Calculated properties

Task: estimate the hybrid DFT (HSE06) result for In13 P11 S3 (Cc).
Answer: theoretical least direct gap 1.52 eV

Q: What does r2SCAN+rVV10 give for Se1 Te7 V3 W1 (R3m) (remark: the magnetic order is undecided)?
A: The largest atomic moment is 1.20 μB, the magnetisation is 0.04 T, the size of the spin polarisation at Fermi level is 66 % and the lead of parallel spins over the best other order is 0.0 meV per magnetic atom.

Q: What does DFT (r2SCAN) give for Mn5Os2Ga (P-4m2)?
A: The energy of formation is -0.16 eV/atom.

Task: estimate the DFT (r2SCAN) result for Co1 Si1 Ti2 V1 Zn1 (P4/nmm).
Answer: volume 13.7 Å³/atom

Q: What does hybrid DFT (HSE06) give for Sc2AsP (R-3m)?
A: The theoretical band gap is 0.00 eV.

As measured, I3 Sc1 (R-3) has a density of 4.7 g/cm³ and a cohesive energy of 3.23 eV per atom (heats of formation).
Task: estimate the r2SCAN+rVV10 result for I3 Sc1 (P21/c).
Answer: density 3.95 g/cm³ and cohesive energy 3.35 eV/atom

Task: estimate the DFT (r2SCAN) result for Nd6 O12 Tc1 (R-3) (remark: 4f levels left out).
Answer: theoretical band gap 0.36 eV

Q: What does r2SCAN+rVV10 give for the (11-20) surface of KNbSe2 (R3m)?
A: The surface energy is 0.60 J/m2.